DFT results

YCuOS [Pmm2, no. 25] (under biaxial strain of +2.4% in the (001) plane) was studied in PBEsol, where its a equals 3.910 Å, its b equals 4.335 Å, its length of lattice vector c equals 3.995 Å, its mass density equals 4.917 g/cm^3, its mean nearest-neighbour (NN) spacing equals 2.193 Å and its minimum distance from S to its nearest neighbors equals 2.369 Å.
Li2FeCuO4 [I-4m2] (-1% uniaxial strain along [001]) was studied in PBEsol, where its a equals 4.043 Å, its length of lattice vector c equals 8.201 Å, its mass density equals 4.887 g/cm^3, its mean nearest-neighbour (NN) spacing equals 1.938 Å, its minimum distance from Fe to its nearest neighbors equals 1.832 Å and its longest Fe bond length in the first coordination shell equals 2.023 Å.